1. α-Al2O3 (No. 167), Ga(Al)-Va(O), net spin 0 μB at charge 0 and 1 μB at charge -1: HSE06 (remark: such values missed their lab check) relaxation energy (charge 0, from the geometry of charge -1) 1.61 eV, Huang Rhys factor (charge 0, from the geometry of charge -1) 36, effective phonon energy (charge 0, along the 0/-1 configuration coordinate) 37 meV, relaxation energy (charge -1, from the geometry of charge 0) 1.46 eV, Huang Rhys factor (charge -1, from the geometry of charge 0) 33, effective phonon energy (charge -1, along the 0/-1 configuration coordinate) 36 meV
2. wurtzite AlN, O(N)-H(i), net spin 0 μB at charge +2 and 1 μB at charge +1, in a metastable form at charge +2: HSE06 (remark: one charge is never the lowest (negative U); the pair isn't bound at some charges; such values missed their lab check) relaxation energy (charge +2, from the geometry of charge +1) 3.62 eV
3. m-ZrO2, Be(Zr) center, net spin 0 μB at charge 0 and 1 μB at charge -1, in a metastable form at charge 0: r²SCAN (remark: it has rearranged away from the named sites; the same atoms are lower as another defect; one charge is never the lowest (negative U); from an extrapolated curve; such values missed their lab check) relaxation energy (charge 0, from the geometry of charge -1) 1.16 eV, Huang Rhys factor (charge 0, from the geometry of charge -1) 19, relaxation energy (charge -1, from the geometry of charge 0) 3.99 eV, Huang Rhys factor (charge -1, from the geometry of charge 0) 110
4. beta-Si3N4 (P63/m), interstitial Ta, net spin 1 μB at charge 0 and 0 μB at charge -1, in a metastable form at charge -1: r²SCAN (remark: one charge is never the lowest (negative U); such values missed their lab check) relaxation energy (charge 0, from the geometry of charge -1) 0.47 eV, Huang Rhys factor (charge 0, from the geometry of charge -1) 5.8, effective phonon energy (charge 0, along the 0/-1 configuration coordinate) 63 meV, relaxation energy (charge -1, from the geometry of charge 0) 0.44 eV, Huang Rhys factor (charge -1, from the geometry of charge 0) 5.5, effective phonon energy (charge -1, along the 0/-1 configuration coordinate) 59 meV
5. 4H-SiC (No. 186), C(Si)-F(C), on the hexagonal site of Si and the quasi-cubic site of C, net spin 1 μB at charge +2 and 0 μB at charge +1: HSE06 (remark: may be a broken-symmetry spin state; such values missed their lab check) relaxation energy (charge +2, from the geometry of charge +1) 0.51 eV, relaxation energy (charge +1, from the geometry of charge +2) 0.37 eV
6. zincblende GaAs, Fe(Ga) center, net spin 5 μB at charge 0 and 4 μB at charge -1: r²SCAN (remark: such values missed their lab check) relaxation energy (charge 0, from the geometry of charge -1) 0.07 eV, Huang Rhys factor (charge 0, from the geometry of charge -1) 3.0, effective phonon energy (charge 0, along the 0/-1 configuration coordinate) 19 meV, relaxation energy (charge -1, from the geometry of charge 0) 0.07 eV, Huang Rhys factor (charge -1, from the geometry of charge 0) 3.0, effective phonon energy (charge -1, along the 0/-1 configuration coordinate) 20 meV
7. wurtzite GaN, Ta(i) center, net spin 1 μB at charge +2 and 0 μB at charge +1, in a metastable form at charge +2: HSE06 (remark: the same atoms are lower as another defect; such values missed their lab check) relaxation energy (charge +2, from the geometry of charge +1) 0.75 eV, Huang Rhys factor (charge +2, from the geometry of charge +1) 38, effective phonon energy (charge +2, along the +2/+1 configuration coordinate) 17 meV, relaxation energy (charge +1, from the geometry of charge +2) 0.81 eV, Huang Rhys factor (charge +1, from the geometry of charge +2) 38, effective phonon energy (charge +1, along the +2/+1 configuration coordinate) 18 meV
8. indium gallium zinc oxide (InGaZnO4) (No. 10), F(O)-F(i), with its cations ordered, on the O site with 2 Ga + 2 Zn neighbours at a mean 1.99 Å, net spin 1 μB at charge +1 and 0 μB at charge 0: r²SCAN (remark: one charge would lose its carrier to a band; from an extrapolated curve; such values missed their lab check) relaxation energy (charge +1, from the geometry of charge 0) 0.32 eV, Huang Rhys factor (charge +1, from the geometry of charge 0) 8.5
9. diamond cubic Si, S(Si)-S(Si), net spin 1 μB at charge +1 and 0 μB at charge 0: r²SCAN (remark: depends on the cell's size; such values missed their lab check) relaxation energy (charge +1, from the geometry of charge 0) 0.01 eV, Huang Rhys factor (charge +1, from the geometry of charge 0) 0.45, effective phonon energy (charge +1, along the +1/0 configuration coordinate) 26 meV, relaxation energy (charge 0, from the geometry of charge +1) 0.01 eV, Huang Rhys factor (charge 0, from the geometry of charge +1) 0.44, effective phonon energy (charge 0, along the +1/0 configuration coordinate) 25 meV
10. C (Fd-3m), vacancy of C next to interstitial H, net spin 1 μB at charge 0 and 2 μB at charge -1: HISS (remark: may be a broken-symmetry spin state; such values missed their lab check) relaxation energy (charge 0, from the geometry of charge -1) 0.14 eV, Huang Rhys factor (charge 0, from the geometry of charge -1) 1.6, effective phonon energy (charge 0, along the 0/-1 configuration coordinate) 85 meV, relaxation energy (charge -1, from the geometry of charge 0) 0.13 eV, Huang Rhys factor (charge -1, from the geometry of charge 0) 1.5, effective phonon energy (charge -1, along the 0/-1 configuration coordinate) 84 meV
11. anatase TiO2, vanadium incorporated on the titanium sublattice, net spin 1 μB at charge 0 and 2 μB at charge -1: HISS (remark: such values missed their lab check) relaxation energy (charge 0, from the geometry of charge -1) 1.08 eV, Huang Rhys factor (charge 0, from the geometry of charge -1) 17, effective phonon energy (charge 0, along the 0/-1 configuration coordinate) 58 meV, relaxation energy (charge -1, from the geometry of charge 0) 1.20 eV, Huang Rhys factor (charge -1, from the geometry of charge 0) 19, effective phonon energy (charge -1, along the 0/-1 configuration coordinate) 58 meV
12. cubic Y2O3 (No. 206), Va(Y) center, on the Y site with 6 O neighbours at a mean 2.28 Å, net spin 1 μB at charge 0 and 0 μB at charge -1: DD-r2SCAN (remark: one charge is never the lowest (negative U); such values missed their lab check) relaxation energy (charge 0, from the geometry of charge -1) 1.63 eV, Huang Rhys factor (charge 0, from the geometry of charge -1) 39, effective phonon energy (charge 0, along the 0/-1 configuration coordinate) 38 meV, relaxation energy (charge -1, from the geometry of charge 0) 1.67 eV, Huang Rhys factor (charge -1, from the geometry of charge 0) 41, effective phonon energy (charge -1, along the 0/-1 configuration coordinate) 37 meV
13. ordered Hf0.5Zr0.5O2 (No. 7), Sc(Hf)-Va(O), on the O site with 2 Hf + 2 Zr neighbours at a mean 2.19 Å, net spin 0 μB at charge -1 and 1 μB at charge -2: r²SCAN (remark: the pair isn't bound at some charges; such values missed their lab check) relaxation energy (charge -1, from the geometry of charge -2) 0.73 eV, Huang Rhys factor (charge -1, from the geometry of charge -2) 17, effective phonon energy (charge -1, along the -1/-2 configuration coordinate) 32 meV, effective phonon energy (charge -2, along the -1/-2 configuration coordinate) 29 meV
14. beta-Ga2O3 (No. 12), Fe(Ga)-H(i), on the Ga site with 6 O neighbours at a mean 2.00 Å, net spin 5 μB at charge +1 and 4 μB at charge 0, in a metastable form at charge +1: r²SCAN (remark: from an extrapolated curve; such values missed their lab check) relaxation energy (charge 0, from the geometry of charge +1) 0.78 eV, Huang Rhys factor (charge 0, from the geometry of charge +1) 16
15. ferroelectric orthorhombic HfO2, N(O) center, on the O site with 4 Hf neighbours at a mean 2.18 Å, net spin 0 μB at charge +5 and 1 μB at charge +4, in a metastable form at charge +5: DD-r2SCAN (remark: it has rearranged away from the named sites; a lower electronic state was found; one charge is never the lowest (negative U); an unsure charge correction; a lower structure may be missing; such values missed their lab check) relaxation energy (charge +5, from the geometry of charge +4) 1.24 eV, Huang Rhys factor (charge +5, from the geometry of charge +4) 36, effective phonon energy (charge +5, along the +5/+4 configuration coordinate) 29 meV, relaxation energy (charge +4, from the geometry of charge +5) 1.49 eV, Huang Rhys factor (charge +4, from the geometry of charge +5) 42, effective phonon energy (charge +4, along the +5/+4 configuration coordinate) 31 meV
16. aluminum antimonide (AlSb) (No. 216), Ba(Al) center: r2SCAN+rVV10 with HSE06 band edges (remark: unreliable, as a larger cell changes the relaxation energy greatly; this method missed its lab check on levels) relaxation energy (electron capture at charge 0) 0.30 eV, mean phonon energy (electron capture at charge 0) 20 meV
17. bixbyite In2O3, Cd(In) center, on the In site with 6 O neighbours at a mean 2.19 Å, net spin 2 μB at charge +1 and 1 μB at charge 0: DD-r2SCAN (remark: the same atoms are lower as another defect; such values missed their lab check) relaxation energy (charge +1, from the geometry of charge 0) 0.83 eV, Huang Rhys factor (charge +1, from the geometry of charge 0) 29, effective phonon energy (charge +1, along the +1/0 configuration coordinate) 24 meV, relaxation energy (charge 0, from the geometry of charge +1) 0.97 eV, Huang Rhys factor (charge 0, from the geometry of charge +1) 32, effective phonon energy (charge 0, along the +1/0 configuration coordinate) 26 meV
18. wurtzite BeO (No. 186), B(Be) center, net spin 1 μB at charge 0 and 0 μB at charge -1: DD-r2SCAN (remark: one charge is never the lowest (negative U); such values missed their lab check) relaxation energy (charge 0, from the geometry of charge -1) 2.69 eV, Huang Rhys factor (charge 0, from the geometry of charge -1) 29, effective phonon energy (charge 0, along the 0/-1 configuration coordinate) 87 meV, relaxation energy (charge -1, from the geometry of charge 0) 2.63 eV, Huang Rhys factor (charge -1, from the geometry of charge 0) 25, effective phonon energy (charge -1, along the 0/-1 configuration coordinate) 100 meV
19. tetragonal SrTiO3, Cu(Ti) center, net spin 2 μB at charge -1 and 1 μB at charge -2: HSE06 (remark: depends on the cell's size; may include a distortion of the host itself; such values missed their lab check) relaxation energy (charge -1, from the geometry of charge -2) 0.95 eV, Huang Rhys factor (charge -1, from the geometry of charge -2) 25, effective phonon energy (charge -1, along the -1/-2 configuration coordinate) 30 meV, relaxation energy (charge -2, from the geometry of charge -1) 1.02 eV, Huang Rhys factor (charge -2, from the geometry of charge -1) 25, effective phonon energy (charge -2, along the -1/-2 configuration coordinate) 32 meV
20. α-quartz SiO2 (No. 154), P(Si)-O(i), net spin 1 μB at charge 0 and 0 μB at charge -1, in a metastable form at charge 0: DD-r2SCAN (remark: such values missed their lab check) relaxation energy (charge 0, from the geometry of charge -1) 2.32 eV, Huang Rhys factor (charge 0, from the geometry of charge -1) 67, effective phonon energy (charge 0, along the 0/-1 configuration coordinate) 31 meV, relaxation energy (charge -1, from the geometry of charge 0) 2.26 eV, Huang Rhys factor (charge -1, from the geometry of charge 0) 44, effective phonon energy (charge -1, along the 0/-1 configuration coordinate) 46 meV
21. rhombohedral perovskite LaAlO3, Co(Al) center, net spin 3 μB at charge -1 and 2 μB at charge -2: r²SCAN (remark: such values missed their lab check) relaxation energy (charge -1, from the geometry of charge -2) 0.81 eV, Huang Rhys factor (charge -1, from the geometry of charge -2) 19, effective phonon energy (charge -1, along the -1/-2 configuration coordinate) 32 meV, relaxation energy (charge -2, from the geometry of charge -1) 0.75 eV, Huang Rhys factor (charge -2, from the geometry of charge -1) 18, effective phonon energy (charge -2, along the -1/-2 configuration coordinate) 31 meV
22. hexagonal La2O3, Sb(La) center, net spin 1 μB at charge -1 and 0 μB at charge -2, in a metastable form at charge -1: DD-r2SCAN (remark: one charge is never the lowest (negative U); such values missed their lab check) relaxation energy (charge -1, from the geometry of charge -2) 1.01 eV, Huang Rhys factor (charge -1, from the geometry of charge -2) 40, effective phonon energy (charge -1, along the -1/-2 configuration coordinate) 20 meV, relaxation energy (charge -2, from the geometry of charge -1) 1.15 eV, Huang Rhys factor (charge -2, from the geometry of charge -1) 41, effective phonon energy (charge -2, along the -1/-2 configuration coordinate) 24 meV